Compound  Symmetry  System  Theory  Remark  Result
W  Pm-3n  Ru on W's site, the lowest of the inequivalent sites  PBEsol on r2SCAN geometries  not checked against measurements  solution energy (against bulk Ru) -0.04 eV
adlayer of dmap on Al/Ni-terminated NiAl(110)  -  0.94 nm² cell, dmap: 1-dimethylamino-2-propoxide  rev-vdW-DF2  the surface itself rearranges; a forced packing, past saturation  work function (5.3 per nm²) 3.64 eV; mean Bader charge per adsorbate (5.3 per nm²) -0.83 e
In-Ga-Zn oxide (amorphous, 10:1:1 metal atomic ratio)  -  Zn atom (bonded to 5 O at 2.02 to 2.25 Å), melt-quench model no. 3, without defects  HSE06 on r2SCAN geometries  such values missed their lab check; a learned potential made the glass  quadrupole coupling C_Q of ⁶⁷Zn 13.2 MHz
gaseous As(SH)  -  name: (sulfanyl)arsenic  ωB97X-D3(BJ)  -  harmonic wavenumber (mode 1 of 3 in ascending order) 430 cm-1; harmonic wavenumber (mode 2 of 3 in ascending order) 717 cm-1; harmonic wavenumber (mode 3 of 3 in ascending order) 2732 cm-1
free pair of neutral technetium and iridium atoms  -  lowest state found, E(AB) − E(A) − E(B)  scalar-relativistic ωB97M-V  not checked against measurements  interaction energy (0.35 Å apart) 10995.5 eV; interaction energy (0.4 Å apart) 7540.5 eV; interaction energy (0.45 Å apart) 5241.2 eV; interaction energy (0.5 Å apart) 3708.5 eV; interaction energy (0.6 Å apart) 2001.9 eV; interaction energy (0.7 Å apart) 1151.4 eV
cleavage of the Si–N bond by HF in water for the Si(CH3)(NH2)2-NHSiH3 cluster model of SiCN  -  extra explicit waters: 3, etchant: 1 M, mechanism: associative  ωB97M-V/C-PCM//B3LYP-D4  this method missed its lab check  Gibbs energy of the seventh transition state relative to the separated reactants (Si-N breaks, 25 °C) 5.1 kJ/mol; Gibbs energy of the product complex relative to the separated reactants (25 °C) -62.7 kJ/mol
alpha-quartz SiO2  P3_221, No. 154  (O_{i} + O_{i}) complex, ground-state configuration in each charge state  r2SCAN meta-GGA  not checked against measurements  lowest principal value of the elastic dipole (positive if it expands the crystal) (charge -2, Fermi level at the valence band top) 1.8 eV; middle principal value of the elastic dipole (positive if it expands the crystal) (charge -2, Fermi level at the valence band top) 9.5 eV; highest principal value of the elastic dipole (positive if it expands the crystal) (charge -2, Fermi level at the valence band top) 13.8 eV
(111)-oriented germanium in which every top surface atom carries one H atom  -  etch step (*Ge)3Ge(OH) + HF(g) → (*Ge)2GeF(OH) + *GeH (HF breaking the Ge-Ge back bond), 1.25 nm² supercell  HSE06-D3(BJ)//r2SCAN+rVV10  r2SCAN+rVV10 missed its lab check on barriers  activation barrier (from the adsorbed state) 2.34 eV; reverse barrier 1.34 eV